Formula, Space group, System, Theory, Result
indium phosphide (InP), No. 216, "ordered Sb-for-P substitution (1 per 8 P sites), neutral In8P7Sb cell of symmetry F-43m, in shear on (111) along [11-2], other stresses relaxed", RPBE, shear force per unit deformed area at 1.4% shear strain 0.31 GPa; shear force per unit deformed area at 3.5% shear strain 0.75 GPa; shear force per unit deformed area at 7% shear strain 1.42 GPa; shear force per unit deformed area at 10.5% shear strain 1.99 GPa; shear force per unit deformed area at 14% shear strain 2.48 GPa; shear force per unit deformed area at 17.5% shear strain 2.89 GPa
iridium monosilicide (IrSi), No. 62, "MnP-type structure, axes b < a < c, in shear on (001) along [010], other stresses relaxed", PBEsol, shear force per unit deformed area at 12.1% shear strain 13.1 GPa; shear force per unit deformed area at 13% shear strain 12.6 GPa; shear force per unit deformed area at 14% shear strain 12.1 GPa; shear force per unit deformed area at 17.5% shear strain 11.5 GPa
indium arsenide (InAs), No. 216, "in shear on (110) along [1-10], other stresses relaxed", RPBE, shear force per unit deformed area at 21% shear strain 2.97 GPa; shear force per unit deformed area at 24.5% shear strain 3.30 GPa; shear force per unit deformed area at 28% shear strain 3.57 GPa; shear force per unit deformed area at 31.5% shear strain 3.80 GPa; shear force per unit deformed area at 35% shear strain 3.99 GPa; shear force per unit deformed area at 38.5% shear strain 4.04 GPa
dititanium nitride (Ti2N), No. 136, "anti-rutile-type structure, in shear on (010) along [001], other stresses relaxed", r²SCAN, shear force per unit deformed area at 1.4% shear strain 2.14 GPa; shear force per unit deformed area at 3.5% shear strain 5.34 GPa; shear force per unit deformed area at 7% shear strain 10.5 GPa; shear force per unit deformed area at 10.5% shear strain 15.2 GPa; shear force per unit deformed area at 14% shear strain 19.4 GPa; shear force per unit deformed area at 17.5% shear strain 21.9 GPa
W, Pm-3n, "A15 structure, in shear on (001) along [010], other stresses relaxed", r²SCAN, shear force per unit deformed area at 21% shear strain 21.2 GPa; shear force per unit deformed area at 24.5% shear strain 23.2 GPa; shear force per unit deformed area at 28% shear strain 23.8 GPa; shear force per unit deformed area at 31.5% shear strain 23.6 GPa; shear force per unit deformed area at 35% shear strain 23.5 GPa; shear force per unit deformed area at 38.5% shear strain 23.2 GPa